| compound | symmetry | theory | formation energy [eV per atom] |
|---|---|---|---|
| Sn₁₀SSeTe₈ | C2/m, monoclinic | PBEsol | -0.29 |